Simulation summary

Crystal; Space group; Case; Functional; Result
BN; -; recoiling N atom, h-BN structure, bonded to 3 B, 192-atom cell, 0 K, r2SCAN+rVV10 lattice parameters, PKA direction [0.76 -1 0.24 -0.22] in four-index notation, 24° off-bond, 0.6 Å impact parameter on the B atom 1.3 Å ahead, individual trajectory, recoil energy 32.6 eV; r2SCAN molecular dynamics; "displacement of the primary knock-on atom from its lattice site at 2.66 fs 0.53 Å; displacement of the primary knock-on atom from its lattice site at 3.76 fs 0.70 Å; displacement of the primary knock-on atom from its lattice site at 5.73 fs 0.92 Å; displacement of the primary knock-on atom from its lattice site at 8.14 fs 1.14 Å; displacement of the primary knock-on atom from its lattice site at 11.53 fs 1.41 Å; displacement of the primary knock-on atom from its lattice site at 18.23 fs 1.84 Å"
InGaAs2; -; recoiling As atom, CuAu-ordered zinc blende structure, bonded to 2 Ga and 2 In, 144-atom cell at 0 K, kicked along [1 -0.15 -0.7], 42° from pointing at a bonded neighbour, on a line that passes 1.1 Å from the As atom 4.2 Å ahead, one trajectory after a recoil of 15.7 eV; r2SCAN molecular dynamics; "displacement of the primary knock-on atom from its lattice site at 61.71 fs 2.97 Å; displacement of the primary knock-on atom from its lattice site at 89.68 fs 3.59 Å; displacement of the primary knock-on atom from its lattice site at 133.34 fs 4.20 Å; displacement of the primary knock-on atom from its lattice site at 200.84 fs 4.72 Å; displacement of the primary knock-on atom from its lattice site at 304.04 fs 5.10 Å; displacement of the primary knock-on atom from its lattice site at 451.29 fs 4.97 Å"
InP; #216; recoiling P atom, individual trajectory, 144-atom cell, T = 0 K, struck atom bound to 4 In atoms and given 10.9 eV of kinetic energy, directed about 3° from [100] and 52° from the direction of a bonding partner, In atom 4.5 Å forward along the recoil axis at a lateral offset of 1.9 Å; r2SCAN molecular dynamics; "displacement of the primary knock-on atom from its lattice site at 437.37 fs 5.12 Å; displacement of the primary knock-on atom from its lattice site at 651.29 fs 5.37 Å"
GaSb; #216; recoiling Ga atom, individual trajectory, 144-atom cell, T = 0 K, struck atom bound to 4 Sb atoms and given 13.1 eV of kinetic energy, directed about 3° from [100] and 53° from the direction of a bonding partner, Sb atom 4.7 Å forward along the recoil axis at a lateral offset of 2.0 Å; r2SCAN molecular dynamics; "displacement of the primary knock-on atom from its lattice site at 655.84 fs 4.87 Å; displacement of the primary knock-on atom from its lattice site at 978.34 fs 4.36 Å; displacement of the primary knock-on atom from its lattice site at 1465.84 fs 3.39 Å"